[r2SCAN] Sc4AlGe7 (I-4m2): hyperbolic window width = 0.00 eV, average imaginary part of the interband relative permittivity (800–2500 nm) = 47
[r2SCAN] CaYPd2Ga2 (P-3m1, no. 164): hyperbolic window width = 0.00 eV, average imaginary part of the interband relative permittivity (800–2500 nm) = 27
[r2SCAN] Sr2CaZn4Ga3 (P-4m2, no. 115): hyperbolic window width = 0.00 eV, average imaginary part of the interband relative permittivity (800–2500 nm) = 29
[r²SCAN+rVV10] Sb4AsTe7 (P-3m1): hyperbolic window width = 0.00 eV, average imaginary part of the interband relative permittivity (800–2500 nm) = 60
[r2SCAN] AgMgSe2 (P4/mmm, no. 123): hyperbolic window width = 0.00 eV, average imaginary part of the interband relative permittivity (800–2500 nm) = 6.9
[r2SCAN] ordered Ba0.25Sr0.75NbO3 (P4/mmm, no. 123): hyperbolic window width = 0.00 eV, average imaginary part of the interband relative permittivity (800–2500 nm) = 0.27
[r2SCAN] CaPt2Al (P6_3/mmc, no. 194): hyperbolic window width = 0.00 eV, average imaginary part of the interband relative permittivity (800–2500 nm) = 36
[r2SCAN] MgNiRuP2 (I-4m2, no. 119): hyperbolic window width = 0.00 eV, average imaginary part of the interband relative permittivity (800–2500 nm) = 34
[r2SCAN] Ni2H (P-3m1): hyperbolic window width = 0.00 eV, average imaginary part of the interband relative permittivity (800–2500 nm) = 44
[r2SCAN] Mg3Au4Zn7 (C2/m): hyperbolic window width = 0.00 eV, average imaginary part of the interband relative permittivity (800–2500 nm) = 53
[r2SCAN] Sc3PtAuIn3 (P-6, no. 174): hyperbolic window width = 0.00 eV, average imaginary part of the interband relative permittivity (800–2500 nm) = 40
[r2SCAN] Mg4In4Ga (I4/mmm, no. 139): hyperbolic window width = 0.00 eV, average imaginary part of the interband relative permittivity (800–2500 nm) = 85
[r2SCAN] Mg5Rh4Bi (P4/mmm): hyperbolic window width = 0.00 eV, average imaginary part of the interband relative permittivity (800–2500 nm) = 32
[r2SCAN] YPtAuZn (R3m): hyperbolic window width = 0.00 eV, average imaginary part of the interband relative permittivity (800–2500 nm) = 31
[r2SCAN] TmPtAl (Pnma, no. 62): hyperbolic window width = 0.00 eV, average imaginary part of the interband relative permittivity (800–2500 nm) = 37
[r2SCAN] Nb5W4Al (P4/mmm): hyperbolic window width = 0.00 eV, average imaginary part of the interband relative permittivity (800–2500 nm) = 61